Computed values

* gaseous ZnMe2(NCMe), name: (acetonitrile)dimethylzinc: B2GP-PLYP-D3(BJ)//ωB97X-D3(BJ) (remark: not checked against measurements) IE_v 8.45 eV, adiabatic ionisation energy 7.47 eV
* gaseous TeHF, name: fluorohydridotellurium: B2GP-PLYP-D3(BJ)//ωB97X-D3(BJ) (remark: not checked against measurements) IE_v 9.14 eV, adiabatic ionisation energy 9.10 eV, vertical first electron affinity 0.50 eV, vertical detachment energy of the anion 1.97 eV
* gaseous InH(OMe), name: hydrido(methoxo)indium: PBE0-D3(BJ)//ωB97X-D3(BJ) (remark: not checked against measurements) IE_v 7.92 eV, adiabatic ionisation energy 7.01 eV, vertical first electron affinity 1.28 eV, electron affinity (adiabatic) 1.76 eV, vertical detachment energy of the anion 2.05 eV
* gaseous InH2(AsH3), name: (arsine)dihydridoindium: r²SCAN-D4//ωB97X-D3(BJ) (remark: not checked against measurements) IE_v 6.83 eV, adiabatic ionisation energy 5.99 eV, vertical first electron affinity 0.71 eV, electron affinity (adiabatic) 1.28 eV, vertical detachment energy of the anion 1.73 eV
* gaseous MoO2Cl2(SMe2), name: dichloro(dimethyl sulfide)dioxomolybdenum: ωB97M-V//ωB97X-D3(BJ) (remark: not checked against measurements) IE_v 10.12 eV, first adiabatic ionization energy (cation relaxes to a rearranged structure) 8.28 eV, vertical first electron affinity 1.90 eV, electron affinity (adiabatic) 2.46 eV, vertical detachment energy of the anion 2.82 eV
* gaseous ZnH(OtBu), name: (tert-butoxo)hydridozinc: B2GP-PLYP-D3(BJ)//ωB97X-D3(BJ) (remark: not checked against measurements) IE_v 9.44 eV, adiabatic ionisation energy 9.00 eV
* gaseous Te(OMe)2, name: dimethoxotellurium: ωB97M-V//ωB97X-D3(BJ) (remark: not checked against measurements) IE_v 8.27 eV, adiabatic ionisation energy 7.97 eV, electron affinity (adiabatic) 1.16 eV, vertical detachment energy of the anion 2.79 eV
* gaseous W(iPr)F5, name: pentafluoro(isopropyl)tungsten: ωB97M-V//ωB97X-D3(BJ) (remark: not checked against measurements) IE_v 10.65 eV, vertical first electron affinity 2.23 eV, electron affinity (adiabatic) 2.86 eV, vertical detachment energy of the anion 3.46 eV
* gaseous SeOF2, name: difluorooxoselenium: B2GP-PLYP-D3(BJ)//ωB97X-D3(BJ) (remark: not checked against measurements) IE_v 12.44 eV, adiabatic ionisation energy 11.97 eV, vertical first electron affinity -0.03 eV, vertical detachment energy of the anion 3.58 eV
* gaseous HONO, name: nitrous acid: r²SCAN-D4//ωB97X-D3(BJ) (remark: this method's mean absolute error is over its lab check's limit) IE_v 11.33 eV, electron affinity (adiabatic) 0.49 eV
* gaseous AlHMeCl, name: chlorohydrido(methyl)aluminium: CCSD(T)//ωB97X-D3(BJ) IE_v 10.76 eV, adiabatic ionisation energy 9.89 eV
* gaseous CuF(vtms), name: fluoro(vinyltrimethylsilane)copper: r²SCAN-D4//ωB97X-D3(BJ) (remark: not checked against measurements; the double hybrid and the other functionals disagree) IE_v 9.06 eV, first adiabatic ionization energy (cation relaxes to a rearranged structure) 8.58 eV